Calculated properties

According to r²SCAN, B2O3 (space group No. 11) has a mass per unit volume of 3.25 g cm⁻³, an E_hull (compound itself excluded from the hull) of 99 meV per atom and a cohesion energy of 6.63 eV/atom. As measured, B2O3 (amorphous) has a density of 1.8 g/cm³ (ambient conditions). As measured, B2O3 (phase not stated) has a cohesive energy of 3145.7 kJ/mol (298.15 K, enthalpy of atomisation at 298 K).
At the r²SCAN level, Fe9Ni2Pt5 (space group P4/mmm) shows an average volume per atom of 13.1 A^3/atom.
According to r²SCAN, ScPdB (space group Pmmm) has an E_hull (compound itself excluded from the hull) of 90 meV per atom.
At the HSE06 level, Ca2ZrS4 (space group Pnma) shows a computed VBM–CBM gap of 1.55 eV.